Simulation summary

1. gaseous Ti(MeCp)Br3⁻, doublet, anion of: tribromo(methylcyclopentadienyl)titanium: ωB97X-D3(BJ) smallest Br-Ti-MeCp angle 113 degrees, largest Br-Ti-MeCp angle 119 degrees